DFT results

Q: What does DFT-r2SCAN give for the W-Mo-Ru-Ir compound WMoRuIr in Pmmm?
A: The shear elastic modulus is 162 GPa, the modulus of elasticity in tension is 417 GPa, the Poisson's coefficient ν is 0.29, the density is 16.2 g/cm^3, the B is 329 GPa and the universal anisotropy is 0.82.

Task: estimate the DFT-r2SCAN result for W2MoSi6 in C222.
Answer: N(E_F) including spin-orbit coupling 0.009 per eV per atom

Task: estimate the DFT-HSE06 result for C₃₀H₃₀CoF₆N₆O₂ in P1̄.
Answer: theoretical smallest direct band-gap energy E_g,dir 3.62 eV

Task: estimate the r²SCAN shifted to the HSE06 gap result for Sr3Pm2PuN6 in C2/m.
Answer: refractive index (589 nm, 3° from c) 2.72, refractive index for 589 nm light polarised parallel to the b-axis 3.02 and RI at 589 nm (almost normal to the bc plane) 3.11

Q: What does r²SCAN shifted to the HSE06 gap give for Rb3AmO4 in P2/c?
A: The RI at 589 nm (almost normal to the bc plane) is 1.94, the refractive index for 589 nm light polarised parallel to the b-axis is 2.25 and the refractive index (589 nm, 3° from c) is 2.96.

Task: estimate the DFT-r2SCAN result for SrAgScF₆ (strontium silver scandium fluoride) in P3̄1c.
Answer: CBM effective mass 0.66 m_e

Task: estimate the DFT-r2SCAN result for the Y-Pd-In compound Y₃Pd₂In₂ in Cmmm.
Answer: Y 4d PDOS at E_F (states/eV/Y atom) 0.67, Pd 4d PDOS at E_F (states/eV/Pd atom) 0.11, In 5s PDOS at E_F (states/eV/In atom) 0.033 and In 5p PDOS at E_F (states/eV/In atom) 0.35

Q: What does r²SCAN+rVV10 give for the Ba-Rh-Au compound Ba₈Rh₃Au in R3̄m?
A: The cell volume per atom is 42 Å3/atom.